1. colquiriite-type LiSrCrF₆, element: Cr: PBEsol+U+V (U and V by linear response) highest PBEsol+U+V on-site magnetic moment 2.39 μB
2. LiFeP₂O₇ [C2, monoclinic]: PBEsol+U+V (U and V by linear response) highest PBEsol+U+V on-site magnetic moment 3.97 μB